Computed values

When the reaction O-AlMeCl* + H → O-AlCl(CH2)* + H2 (hydrogen abstraction by a radical; following O-H* + AlMe2Cl → O-AlMeCl* + CH4; the grafted Al is bonded to one O and one OH of the surface) on α-cristobalite SiO2(101) with 4.9 single silanols per nm² (1.63 nm² cell) is calculated with transition-state theory on RPBE//r2SCAN+rVV10 (remark: not checked against measurements), the log10 of the rate of crossing the barrier in s⁻¹ (from the gas at 1 Torr, per free site, 100 °C) is 2.1, the log10 of the rate of crossing the barrier in s⁻¹ (from the gas at 1 Torr, per free site, 200 °C) is 2.5, the log10 of the rate of crossing the barrier in s⁻¹ (from the gas at 1 Torr, per free site, 300 °C) is 2.8 and the log10 of the rate of crossing the barrier in s⁻¹ (from the gas at 1 Torr, per free site, 400 °C) is 3.0.